{"compound": "β-silicon nitride", "system": "O_i-V_Si associate, charge -3, spin 1/2, about Cs symmetry, nucleus: Si with 4 N at 1.73 to 1.75 Å, 2.86 Å from the atom with the most spin", "method": "HSE06", "spin density integrated over the atom's Voronoi cell [electrons]": 0.001}
{"compound": "silicon", "system": "N_i-C_i associate, charge 0, spin 1/2, about Cs symmetry, nucleus: Si with 4 Si at 2.33 to 2.36 Å, 5.14 Å from the atom with the most spin, mean of 2 alike", "method": "HSE06", "spin density integrated over the atom's Voronoi cell [electrons]": 0.015, "local s-channel spin population (PAW-sphere projection) [electrons]": 0.002, "PAW-sphere p spin population of the atom [electrons]": 0.005}
{"compound": "α-quartz silicon dioxide", "space_group": "P3221", "system": "H_i-V_Si associate, charge 0, spin 1/2, about C1 symmetry, nucleus: Si with 4 O at 1.60 to 1.62 Å, 3.6 Å from the atom with the most spin", "method": "HSE06", "spin density integrated over the atom's Voronoi cell [electrons]": 0.000}
{"compound": "3C-silicon carbide", "system": "C_i defect, 3C polytype, charge 0, spin 1, about D2d symmetry, nucleus: Si with 4 C at 1.88 to 1.90 Å, 3.05 Å from the atom with the most spin, mean of 4 alike", "method": "PBEsol on HSE06 geometries", "remark": "not a gapped ground state in this method", "spin density integrated over the atom's Voronoi cell [electrons]": 0.004}
{"compound": "HZO", "space_group": "Pc", "system": "V_O-C_O associate, polar orthorhombic phase, Hf and Zr in alternate (001) planes, charge -1, spin 1/2, on the O site with 1 Hf and 2 Zr at a mean 2.11 Å and the O site with 2 Hf and 2 Zr at a mean 2.19 Å, about C1 symmetry, nucleus: Hf with 5 O at 2.08 to 2.21 Å and 1 C at 2.12 Å, 3.93 Å from the atom with the most spin", "method": "r2SCAN on HSE06 geometries", "remark": "this charge is never the stable one", "spin density integrated over the atom's Voronoi cell [electrons]": 0.133}
{"compound": "monoclinic HfO2", "space_group": "P21/c", "system": "Si on Hf's site next to a vacancy of O, charge -1, spin 1/2, on the O site with 3 Hf at a mean 2.08 Å, about C1 symmetry, nucleus: O with 1 Si at 1.74 Å and 2 Hf at 2.09 to 2.13 Å, 1.74 Å from the atom with the most spin", "method": "r2SCAN on HSE06 geometries", "spin density integrated over the atom's Voronoi cell [electrons]": 0.030}
{"compound": "monoclinic ZrO2", "space_group": "P21/c", "system": "Cu on Zr's site, charge 0, spin 1/2, about C1 symmetry, nucleus: Zr with 7 O at 2.08 to 2.18 Å, 2.08 Å from the atom with the most spin", "method": "PBEsol on HSE06 geometries", "spin density integrated over the atom's Voronoi cell [electrons]": -0.016}
{"compound": "gallium(III) arsenide", "system": "As_i defect, charge 0, spin 1/2, about Cs symmetry, nucleus: Ga with 4 As at 2.44 to 2.46 Å, 5.6 Å from the atom with the most spin, mean of 2 alike", "method": "PBEsol on HSE06 geometries", "spin density integrated over the atom's Voronoi cell [electrons]": 0.015}
{"compound": "zinc-blende SiGe", "system": "B_i defect, an ordered alloy, charge 0, spin 1/2, about Cs symmetry, nucleus: Ge with 1 B at 1.98 Å and 2 Si at 2.32 Å, with the most spin", "method": "PBEsol on HSE06 geometries", "remark": "this charge is never the stable one", "spin density integrated over the atom's Voronoi cell [electrons]": 0.325}